We ran r²SCAN on Pd4S in C2/m and found that its cell volume per atom is 15.9 A^3/atom.
We ran r²SCAN on In12Ga4BiP15 in I-43m and found that its cell volume per atom is 25.0 A^3/atom.